Computed values

formula & space group & system & method & result \\
\hline
ordered Ga$_{0.5}$Al$_{0.5}$Sb & R3m & - & DFT-PBE & volume 30 Å³/atom \\
Pb$_{5}$C$_{4}$Ge & R3m & - & MACE-MPA-0 (machine-learned potential) & compression modulus 66 GPa \\
Al$_{2}$ScN$_{3}$ & P3m1 & +4.5% [1-100] uniaxial strain & AM05 & m$_{e}$* 0.77 m0 \\
AgCuCl2 & R-3m & - & DFT-PBEsol & lowest optical-branch frequency at the BZ center (negative for an imaginary mode) -40.73 cm^-1 \\
SnGe2SiO8 & Cmmm & - & DFT-PBEsol & m$_{e}$* 0.25 m0 \\
YGaAlN$_{3}$ & Cm & - & PET-OMAD-S (machine-learned potential) & volume 13 Å³/atom \\
Sr2SnRuO6 & I4/m, no. 87 & - & DFT-PBE & volume 13 Å³/atom \\
AuAlTe$_{2}$ & R3m & - & PBE+SOC & theoretical energy gap 0.0 eV \\
Nb$_{2}$Mo$_{2}$CN$_{3}$ & P2/m & +1% [010] uniaxial strain & DFT-PBE & maximum first-shell C–neighbour separation r$_{max}$ 2.201 Å; average transverse strain -0.244 % \\
ordered In$_{0.25}$Ga$_{0.75}$N & P-4m2 & biaxial ε$_{∥}$ = +2.4%, (001) plane & DFT-PBEsol & lowest optical-branch frequency at the BZ center (negative for an imaginary mode) 111.3 cm^-1 \\
LiCrS2 & C2/m & +1.6% biaxial strain in the (001) plane & hybrid DFT (HSE06) & net spin moment 0.0 μB per atom \\
WTaGeSi$_{3}$ & P4mm & [100]–[001] shear strain: +4.5% & PET-OMat-S (machine-learned potential) & E$_{strain}$ 14.67 meV/atom; τ 7.130 GPa \\
Rb4NCl & C2/m & -1.2% biaxial strain in the (001) plane & DFT (LDA) & E$_{strain}$ 0.397 meV/atom; mean biaxial stress (tension positive) -0.142 GPa \\
TaSbO$_{5}$ & Pmc2$_{1}$ & - & HSE06@PBE & theoretical min. direct gap 3.717 eV \\
ordered Cd$_{0.5}$Zn$_{0.5}$O & P3m1 & - & PBE+D3 & volume 14 Å³/atom \\
HfNi$_{2}$Sb & P6$_{3}$/mmc & biaxial ε$_{∥}$ = -1.5%, (11-20) plane & DFT-PBE & DOS within ~0.2 eV of E$_{F}$ 0.666 states/eV per atom; E$_{strain}$ 5.058 meV/atom; mean biaxial stress (tension positive) -3.451 GPa \\